Simulation summary

At the LAK on r2SCAN geometries level, an In atom (bonded to 6 O; 3.11 Å from the defect) at interstitial H (charge -1; as H on metal; nearest metals Zn at 1.6 Å, Zn at 1.7 Å, Ga at 3.0 Å, In at 3.1 Å and Zn at 3.1 Å) in amorphous InGaZnO4 of low density (5.24 g/cm³) (remark: such values missed their lab check, which had only other elements; a learned potential made the glass; usually not the lowest form at this charge; includes a lasting rearrangement of the glass; the sign means little, as η is near 1) shows a quadrupole coupling constant C_Q of ¹¹⁵In of 209 MHz. According to RPBE//rev-vdW-DF2, Al(N(CH3)2)3 + IrF6 → Al(N(CH3)2)3F + IrF5 (all species adsorbed, IrAl(110), Al/Ir termination) (remark: the surface itself rearranges; only an estimate, as no saddle converged; the top lies below the separated reactants or products) has a barrier height from the separately adsorbed reactants of -0.12 eV. At the PBEsol ΔSCF on r2SCAN+rVV10 geometries level, a C atom (in C2H6N; bonded to 3 H and N; one of 2 alike) of the adsorbed product of the step SiMe3(NMe2) → SiMe3* + NMe2* on clean In2O3(111) (bixbyite, space group Ia-3) (coverage 0.56 per nm²) (remark: not checked against measurements; the product may have lower forms) shows a C 1s core-level shift (CLS) from the C site with 3 H and one N as nearest neighbors in an isolated DMATMS molecule of -0.77 eV. According to r2SCAN+rVV10, the band of the Si-H stretch of SiH bonded to three Si (3 modes per cell) at the reacting site after the step BH3(g) → BH2* + H* (at two bonded surface atoms (bare Si and bare Si)) on otherwise hydrogen-terminated Si(110) surface (1.3 nm² cell) (remark: not checked against measurements; this method's intensities are noisy on Si and Ge, and weak ones by twofold or more; the product may have lower forms) has a per-cell infrared absorption intensity for light polarized normal to the surface of 21 km/mol. According to r2SCAN+rVV10, the reaction SiH3(NiPr2) → SiH3* + NiPr2* (dissociative adsorption) on clean Mo(110) (1.12 nm² cell) (remark: this method missed its lab check on barriers; a lower path may exist) has an activation energy with respect to the adsorbed reactant of 0.45 eV, a transition-state energy relative to the separated reactants of -2.74 eV and an activation energy of the reverse reaction of 0.60 eV. At the rev-vdW-DF2 level, CH3C(C)CHC(CH3)CHO on Ru(0001) shows a shortest C-Ru distance (adsorbate C, surface Ru) of 1.98 Å, a shortest O-Ru distance (adsorbate O, surface Ru) of 2.14 Å, a max. C-C bond length (adsorbate) of 1.52 Å and a C–O bond distance in the adsorbate of 1.35 Å. According to r2SCAN+rVV10, MgCp2 adsorbed on bare α-quartz SiO2(0001), closed by siloxane bridges (coverage 0.70 per nm², intact) has a shortest adsorbate-surface H(ads)···O(surf) contact (non-bonded) of 2.60 Å. At the ωB97X-D3(BJ) level, the reactant complex of the gas-phase ligand exchange CoCp2 + AlH3 → CoHCp + AlH2Cp (doublet) shows an Al-C bond distance (bond that forms during the reaction) of 2.79 Å and a Mayer bond order of the Al–C bond formed in the reaction of 0.22. According to ωB97M-V/SMD//B3LYP-D4, the GeH(GeH3)2–OH + H3PO4 reaction in water (Ge–O cleavage, cluster model of Ge) (3 further explicit waters, etchant at 1 mol/L, associative path) (remark: this method missed its lab check; the change with temperature is unreliable; rough, as its top isn't a saddle) has a Gibbs free energy barrier at 80 °C (largest rise from the reactants or any preceding minimum) of 56.8 kJ mol⁻¹, a log10 of the pseudo-first-order Eyring rate constant per bond in s⁻¹ at 80 °C and 1 mol/L etchant of 4.5, a Gibbs free energy barrier at 160 °C (largest rise from the reactants or any preceding minimum) of 71.5 kJ mol⁻¹ and a log10 of the pseudo-first-order Eyring rate constant per bond in s⁻¹ at 160 °C and 1 mol/L etchant of 4.3. According to one-shot HSE06 on r2SCAN+rVV10 orbitals and geometries, an unsupported (111) nanosheet comprising 5 cationic layers of orthorhombic Pbcn-ZrO2 (indexed on a 5.0 × 5.6 × 5.2 Å cell, with 2 H2O taken up on each face per 48 Å² cell) (remark: not checked against measurements; the Pbcn crystal isn't quite a minimum; it may have no barrier to the lower form; only metastable) has an E − E_ref (ref.: bulk monoclinic P21/c with isolated H2O at 0 K) of 174.8 meV per cation. According to RPBE, a single Ru adatom on Cu(100) covered by one pseudomorphic Ni layer (remark: not checked against measurements; the adatom is metastable, as it's lower once it enters or rearranges the surface; the added element's arrangement is assumed) has a lowest-barrier direction's hop activation energy of 1.065 eV and an energy barrier for the exchange mechanism with a surface atom of 0.442 eV. At the r2SCAN+rVV10//rev-vdW-DF2 level, the bond scission of adsorbed WOBr that gives WBr* and O* on tungsten (110) (remark: the same calculation in rev-vdW-DF2 missed its lab check; further bonds break past the saddle) shows an activation barrier relative to the adsorbed reactant of 0.99 eV. At the ωB97M-V//ωB97X-D3(BJ) level, gaseous WOBr2 (name: dibromooxotungsten) (remark: not checked against measurements; a ground state's spin is unsure) shows an ionisation energy (vertical) of 8.87 eV, an adiabatic ionization potential of 8.62 eV, an EA_v of 2.01 eV and an AEA of 2.07 eV. According to LDA + Kubo-Greenwood on PBEsol geometries, randomly located aluminum vacancy defects (V_Al) in orthorhombic Cu3Al (Pmmn, no. 59) (6.2 per 100 lattice sites, or 25% of the Al sites, atoms at rest, averaged over directions) (remark: not checked against measurements) has a ρ0 of 19.4 uOhm cm and a specific residual resistivity of the defects ρ0/c of 3.1 μΩ cm per % of sites. At the rev-vdW-DF2 level, CH2 adsorbed on Al/Co-terminated CoAl(110) shows a total net Bader charge summed over the adsorbate atoms of -0.78 e, a ΔWF on adsorption, 0.91 nm² per adsorbate of -0.35 eV and a wavenumber of the stiffest harmonic adsorbate mode of 2970 cm-1. According to harmonic transition-state theory on r2SCAN+rVV10//rev-vdW-DF2, the reaction Al(N(CH3)2)2* → Al(N(CH3)2)* + N(CH3)2* on Al-terminated θ-CuAl2(001) (remark: the same calculation in rev-vdW-DF2 missed its lab check on barriers; the surface itself rearranges) has a base-10 logarithm of the forward reaction rate constant in s⁻¹ at 200 °C of 5.5, a base-10 logarithm of the forward reaction rate constant in s⁻¹ at 300 °C of 6.9, a base-10 logarithm of the forward reaction rate constant in s⁻¹ at 400 °C of 7.8 and a log10 kb (s⁻¹ per site, unit coverages) at 300 °C of 7.2. According to transition-state theory on r2SCAN+rVV10, the reaction [C2F3O2]* + HfCp(NMe2)3 → NMe2* + [C2F3O2]Hf(C5H5)(NMe2)2* (HfCp(NMe2)3 = (cyclopentadienyl)tris(dimethylamido)hafnium) at a full inhibitor layer of CF3COOH (bound by CF3COOH + OH* → C2O2F3* + H2O; 4.2 per nm²) on amorphous HfO2 with 6.7 OH/nm² (1.19 nm² cell, gas at 10 Pa) (remark: not checked against measurements; an unconfirmed saddle; one patch of a glass that a learned potential made; with estimated vibrations) has an Arrhenius activation energy of the reaction from the adsorbed state at 250 °C of 1.27 eV, a log10 A (s⁻¹), reaction from the adsorbed state, 250 °C of 10.6, a log10 k_fwd (k_fwd in s⁻¹, adsorbed reactant) at 250 °C of -1.6, a log10 of the rate constant of the reverse reaction in s⁻¹ at 250 °C of 5.1 and a log10(forward TOF / s⁻¹) at 250 °C, without the back reaction of -10.5. According to LAK on r2SCAN geometries, a Zn atom (neighbours O at 1.93, 1.94, 1.97 and 2.33 Å; nearest metal Zn at 2.59 Å; 2.06 Å from the defect) at an O vacancy (charge +1; the missing O was bonded to 1 Ga and 3 Zn; nearest metals Ga at 1.8 Å, Zn at 2.1 Å, Zn at 2.2 Å, Zn at 2.2 Å and In at 2.9 Å) in amorphous In-Ga-Zn-O (In:Ga:Zn = 1:1:2) (remark: a learned potential made the glass; it may ionize in a larger cell; this form is never the stable one in HSE06) has a s-projected atomic spin population (PAW sphere) of 0.009 electrons, a l = 1 projected spin population in the atom's PAW augmentation sphere of 0.010 electrons and an atomic d spin population ρd within the PAW radius of 0.008 electrons. At the RPBE//rev-vdW-DF2 level, CHCHCHC(ads) → CHCHC(ads) + CH(ads) on TiSi(210) (Si termination, cell axes b < c < a) shows an activation barrier relative to the adsorbed reactant of 1.73 eV. According to r2SCAN ΔSCF on r2SCAN+rVV10 geometries, a surface N atom (bonded to 3 H and Si; donating an H bond to Cl, donating an H bond to N; level with the adsorbate-free surface's top heavy atom) beside intact adsorbed TaCl5 on β-Si3N4(0001) with 6.0 NH2 and 6.0 NH per nm² (coverage 0.67 per nm²) (remark: its lab check passed, but had no case like this; a bond of the surface opens) has a N 1s core-level binding energy (CLBE, from the surface's pre-adsorption vacuum level, aligned to one measured peak) of 404.42 eV, an EB(N 1s) − EB(substrate N 1s) of 4.00 eV, an initial-state contribution to the substrate-referenced nitrogen 1s binding-energy shift of 3.03 eV and a final-state (screening) contribution to the N 1s binding energy shift from the substrate line of 0.97 eV. According to r2SCAN+rVV10, the reaction BH2* → BH* + H* (decomposition of an adsorbed fragment; the group's H moves to a surface C atom that is two bonds from its site) at two neighbouring atoms of a step's edge (C-BH2 and bare C) on otherwise hydrogen-terminated 4H-SiC(0001) surface with steps one bilayer high (2.62 nm² cell) (remark: this method missed its lab check on barriers; other bonds change too) has an activation energy of the reverse reaction of 1.50 eV. At the HSE06 hybrid DFT level, polar orthorhombic ZrO2 (space group 29) with cation-site Mg at 9.38% and compensating O vacancies on 4.69% of the O sublattice (stress-free, one quasi-random Zr29Mg3O61 cell, single domain, axis 1 the long one and 3 along the polarization as counted from fluorite) (remark: not checked against measurements; a more distorted form of the stress-free polar phase is lower) shows a piezoelectric charge constant d31 of -0.5 pm/V, a piezoelectric charge constant d32 of -2.2 pm/V, a piezoelectric charge constant d15 of 1.5 pm/V and a piezoelectric charge constant d24 of 12.8 pm/V. At the r2SCAN meta-GGA level, aluminum-site gold (AuAl) in sapphire (alumina) (in its lowest form at each charge) (remark: not checked against measurements) shows a (0/−) thermodynamic transition level above the valence band edge of 3.07 eV, a pressure coefficient of the energy separation from the VBM up to the (0/-1) level of 15 meV/GPa and a pressure coefficient of EC − ε(0/-1) of 34 meV/GPa. According to LDA on r2SCAN+rVV10 geometries, a freestanding AlN thin film with (0001) orientation and 6 cation layers derived from the wurtzite structure (P63mc) (2×2 cell, with 3 × (NH2⁻ added on the positive face and H⁺ added on the negative face) per 33 Å² cell) (remark: not checked against measurements) has a surface energy γ (mean of both faces, relative to the crystal and free NH3 at 0 K) of 0.44 J/m^2, an energy relative to bulk wurtzite (P63mc) and isolated NH3 at 0 K of 76.7 meV per cation and an E_ads per charge pair put on the faces of the bare film by taking up NH3 (negative if favourable) of -4.532 eV. According to r2SCAN meta-GGA, an O atom (bonded to 1 In, 1 Ga and 1 Zn; 2.57 Å from the defect) at an O vacancy holding one H (charge +1; as H on metal; the missing O was bonded to 1 In, 1 Ga and 2 Zn; nearest metals Ga at 1.8 Å, Zn at 1.9 Å, In at 2.4 Å, Zn at 2.6 Å and Ga at 3.6 Å) in amorphous In-Ga-Zn oxide (In:Ga:Zn = 1:3:2) (remark: not checked against measurements; a learned potential made the glass; without the cell's charged background, about 0.2 eV higher per unit of positive charge; with the core hole its sign may differ) has an initial-state O 1s core-level binding energy shift relative to the O average in the defect-free film of -0.12 eV and an initial-state ΔBE(O 1s) vs. the same atom without the defect of -0.21 eV. According to r2SCAN+rVV10, the reaction Si-O + HBr → Si-Br + H-O of one molecule with one Si-O bond in organosilicate glass (SiCOH) with CH2 as a quarter of its bridges (modelled as Si32C16O48H32) (at one 1.62 Å bond picked as typical, with the attacked Si bonded to 4 O, and the leaving O to 2 Si at an angle of 136° to the bond, with the molecule beside it, before it reacts) (remark: the glass is a bond-switching model) has an interatomic distance from the attacked Si center to the leaving-group O of 1.61 Å, a Si···Br separation of the attacked centre and the guest molecule's Br of 3.63 Å, an internuclear distance r from the transferred H to the Br of the attacking molecule of 1.46 Å and an O(leaving)–H(transferred) distance of 2.57 Å. According to CCSD(T)//ωB97X-D3(BJ), gaseous YCl3(AsH3) (name: (arsine)trichloroyttrium) (remark: not checked against measurements) has an ionisation energy (vertical) of 11.15 eV, an adiabatic ionization potential of 9.76 eV, an EA_v of 0.37 eV, an AEA of 1.02 eV and a vertical detachment energy (VDE) of the anion of 1.42 eV. At the DFT (PBEsol) level, diffusion of the Al self-interstitial along the coincidence interface of IrAl(110) with Ta-terminated WC-type TaN(0001) (matched at 9:16 surface cells, rotated by 5.9°, TaN strained by -0.4% and -4.2%) (remark: the same calculation in r2SCAN missed its lab check; an idealized interface) shows an energy barrier to migration along [001] of 1.67 eV, an energy barrier to migration along [1-10] of 1.67 eV, a lowest-direction migration energy relative to bulk of 1.17 eV and a migration barrier in the easiest direction minus the bulk's, plus the segregation energy of -2.82 eV. At the RPBE//r2SCAN+rVV10 level, the removal of one surface atom as GeBr4(g) on initially clean Ge(100)-p(2×2) with buckled dimers after adsorption of 6.3 HBr molecules per nm² (1.28 nm² cell) (remark: not checked against measurements; a rebuilt layer, which a real surface needn't reach; an upper bound) shows a lowest removal energy found among the sites, with any ligands supplied by the surface of 1.95 eV. At the binary-encounter-Bethe (BEB) theory on Hartree-Fock orbitals with an ωB97M-V threshold level, gaseous TaCl2(NH2) (name: amidodichlorotantalum) (remark: not checked against measurements; Hartree-Fock's electronic state may differ from DFT's; a ground state's spin is unsure; spin-contaminated) shows a total ionisation cross section σ_ion for 50 eV electrons of 13.1 Å², a total ionisation cross section σ_ion for 70 eV electrons of 13.6 Å², a total ionisation cross section σ_ion for 100 eV electrons of 13.1 Å², a total ionisation cross section σ_ion for 200 eV electrons of 10.2 Å², a total ionisation cross section σ_ion for 500 eV electrons of 5.94 Å² and a total ionisation cross section σ_ion for 1000 eV electrons of 3.58 Å². At the ωB97M-V/C-PCM//B3LYP-D4 level, the aqueous oxidation of the Si-Ge bond of SiH(GeH3)(SiH3)-GeH3 (a cluster model of SiGe) by H2O2 (3 further explicit waters, etchant at 1 mol/L, multistep oxidation) (remark: this method missed its lab check) shows a ΔG(separated reactants → reactant complex) at 25 °C of 41.8 kJ mol⁻¹, a relative Gibbs energy of the intermediate adduct (25 °C, separated reactants taken as zero) of 111.3 kJ mol⁻¹, a Gibbs energy of the second transition state relative to the separated reactants (Ge-O forms, Si-Ge breaks, O-O breaks and 2 H transfers, 25 °C) of 148.5 kJ/mol and a Gibbs free energy change from the separated reactants to the product complex at 25 °C of -371.0 kJ mol⁻¹. At the B2GP-PLYP-D3(BJ)//ωB97X-D3(BJ) level, cleavage of the Ge(OH)–F bond in gas-phase GeF(OH) (remark: not checked against measurements) shows a bond dissociation energy (BDE) at 0 K of 5.65 eV.